First-principles data

Within HSE06, a neutral V(Zr) center (site 1 of 2) in Hf3Zr2N5 [Cm] (simulation box of 30 atoms) is found to have a density of states within about 0.4 eV of the Fermi level of 0.244 states/eV per atom.
Within PBEsol, the (010) surface of Cu2GeS2Se [Imm2] (22.4 Å film) is found to have a surface energy of 0.43 J/m².
A neutral In interstitial in Ag12CuIn3 [P4/mmm] (32-atom cell) was studied in PBEsol, where its density of states within about 0.4 eV of the Fermi level equals 0.281 states/eV per atom.
Within r2SCAN-L, a neutral Al(Pt) center in Y4PtAl3 [Pmm2] (simulation box of 32 atoms) is found to have a density of states within about 0.4 eV of the Fermi level of 0.844 states/eV per atom.
Within LDA+SOC, a nanosheet of 2H-cadmium iodide (3-layer) is found to have an electron affinity of 4.24 eV.
Within PET-OMat-S (machine-learned potential), TiCoGe [Pnma] is found to have an energy of formation of -0.62 eV per atom.
Within PBEsol, a Te(As) center in CaMn2As2 [P-3m1] (1 out of 12) is found to have a density of states within about 0.4 eV of the Fermi level of 0.534 states/eV per atom, a net spin moment of the cell of 0.029 μB and a largest spin moment on one atom of 3.526 μB.
A Sc(Ti) center in TiRhAs [Pnma] (1 out of 8) was studied in HISS, where its density of states within about 0.4 eV of the Fermi level equals 0.286 states/eV per atom.
Pd3Ni4(11-20) [R3m] (3.9 Å slab) was studied in MEAM (force field), where its surface energy equals 1.67 J/m².
The (100) surface of CsMgBi [P4/nmm] (5.0 Å film) was studied in PBEsol, where its surface energy equals 0.32 J/m².
Cd2Zn3Te2Se3 [Cm] was studied in N12 (remark: doubtful: so small a gap may close between the k-points), where its calculated band gap equals 0.08 eV.
A Cl(S) center (site 2 of 2) in Cd4S3Se [C2/m] (1 out of 12) was studied in PBEsol, where its substitution energy equals -0.85 eV.